First-principles data

At the r²SCAN level, BaInGe4N7 (space group P63mc) shows a binding energy of a hydrogen-like donor of 14.8 meV, an orbital radius of a hydrogen-like donor of 33.6 Å and a static permittivity that screens a point charge of 14.4. According to r²SCAN+rVV10, LiInSe2 (space group Pna21) has a binding energy of a hydrogen-like donor of 58.0 meV, an orbital radius of a hydrogen-like donor of 15.5 Å and a static permittivity that screens a point charge of 8.1. According to PBEsol, monoclinic Zn$_3$Ga$_6$SnGe$_2$As$_3$P$_9$ (space group Cm) has a binding energy of a hydrogen-like donor of 15.3 meV, an orbital radius of a hydrogen-like donor of 33.0 Å and a static permittivity that screens a point charge of 14.2. At the r²SCAN+rVV10 level, In4TeSe3 (space group R3m) shows a binding energy of a hydrogen-like donor of 16.4 meV, an orbital radius of a hydrogen-like donor of 44.0 Å and a static permittivity that screens a point charge of 9.9. At the r²SCAN level, orthorhombic BaZrO$_3$ (space group Imma) shows a binding energy of a hydrogen-like donor of 4.72 meV, an orbital radius of a hydrogen-like donor of 28.4 Å and a static permittivity that screens a point charge of 53.3. According to r²SCAN+rVV10, monoclinic CuZn$_2$InTe$_2$Se$_2$ (space group C2) has a binding energy of a hydrogen-like donor of 9.2 meV, an orbital radius of a hydrogen-like donor of 67.8 Å and a static permittivity that screens a point charge of 11.5. According to PBEsol, CsRaBiTeO6 (space group P42/mmc) has a binding energy of a hydrogen-like donor of 3.47 meV, an orbital radius of a hydrogen-like donor of 58.9 Å and a static permittivity that screens a point charge of 35.5. At the r²SCAN+rVV10 level, orthorhombic Na$_2$CuAs (space group Cmcm) shows a binding energy of a hydrogen-like donor of 29.8 meV, an orbital radius of a hydrogen-like donor of 16.3 Å and a static permittivity that screens a point charge of 14.3. According to r²SCAN, Ge2Si (space group P-42m) has a binding energy of a hydrogen-like donor of 8.0 meV, an orbital radius of a hydrogen-like donor of 63.9 Å and a static permittivity that screens a point charge of 14.1. According to r²SCAN, wurtzite ZnO (space group P6$_3$mc) has a binding energy of a hydrogen-like donor of 35.7 meV, an orbital radius of a hydrogen-like donor of 21.8 Å and a static permittivity that screens a point charge of 9.2. According to r²SCAN, seifertite (SiO$_2$) (space group Pbcn) has a binding energy of a hydrogen-like donor of 63.65 meV, an orbital radius of a hydrogen-like donor of 10.4 Å and a static permittivity that screens a point charge of 10.7. According to r²SCAN+rVV10, orthorhombic Zn$_5$In$_4$As$_4$Te$_5$ (space group Imm2) has a binding energy of a hydrogen-like donor of 6.1 meV and an orbital radius of a hydrogen-like donor of 95.4 Å.